We ran HSE on the complex formed by a substitutional barium impurity at the hafnium site and a substitutional titanium impurity at the hafnium site (Ba(Hf)–Ti(Hf)) in baddeleyite-type hafnia (charge -1, spin 1/2, about C1 symmetry, nucleus: O with 1 O at 2.04 Å and 3 Hf at 2.11 to 2.23 Å, with the most spin) (remark: this charge is never the stable one) and found that its site-projected net spin of p character (PAW sphere) is 0.510 electrons.